1. cubic Ir2O7V2 (space group Fd-3m): r²SCAN net magnetic moment μ 0.38 Bohr magnetons per atom
2. tetragonal HfO4Zr (space group P-4m2): GW (G0W0@PBEsol) calculated energy gap 5.96 eV